First-principles data

Formula, Symmetry, System, Theory, ¹⁴N Fermi contact hyperfine constant [MHz], Dipolar hyperfine coupling T of ¹⁴N (A∥ = A_iso + 2T) [MHz], Quadrupolar coupling constant CQ for nitrogen-14 [MHz], Voronoi spin population of the atom [electrons]
beta-Si3N4, P63/m, "interstitial O, charge +1, spin 1/2, about C1 symmetry, nucleus: N with 1 O at 1.30 Å and 2 Si at 1.80 Å, with the most spin", PBEsol on HSE06 geometries, 15.1, 25.8, 4.57, 0.464